## Mg5GeS6 (P-3m1)
HSE06+D3 results
volume: 17.2 Å³/atom

## tetragonal Ba1 La2 Se4 (I-42d)
HSE06 results
volume: 28.5 Å³/atom